Calculated properties

[B3LYP-D4/C-PCM with no outer waters] [Ge(C3H2O4)2(OH)(H2O)]⁻(aq), octahedral, singlet, ligand bound by 4 carboxyl O; ligand, in any protonation state: malonate: shortest bond length from Ge to the ligand's carboxyl O = 1.893 Å, longest bond length from Ge to the ligand's carboxyl O = 1.912 Å, bond length from Ge to hydroxide = 1.809 Å, bond length from Ge to water = 2.064 Å